BaBiSbB2O7 (R3) was studied in HSE06 hybrid DFT, where its mean electron mass equals 0.60 m_e.
A substitutional Co impurity at the Cu site in La5CuBi3 (P6_3/mcm) (1/4 substitution) was studied in SevenNet-l3i5 (machine-learned potential), where its substitution energy equals 0.1 eV.
Within DFT (PBEsol), the (100) surface of MgHg2Te3 (Cmc21) (6.9 Å film) is found to have a calculated smallest direct gap of 1.771 eV.
Within DFT (PBEsol), MgAs2P2 (P2_1/c) is found to have a transverse speed of sound in a polycrystal of 2.869 km/s and an elastic Debye temperature of 342.8 K.
the TlCrVI6(11-20) surface (P312) (d_slab = 7.1 Å) was studied in HISS, where its net moment equals 0.7 μB/atom.
Within r2SCAN meta-GGA, Hf4AuSnN2 (P-6m2) is found to have a lattice constant a of 3.258 Å and a lattice constant c of 14.12 Å.
Within r²SCAN+rVV10, MgV2Rh3 (P4/mmm) is found to have a density of states within about 0.2 eV of the Fermi level of 1.062 states/eV per atom.
Within r2SCAN meta-GGA, BaWN3 (C2/m) is found to have an energy of formation of -0.8 eV/atom.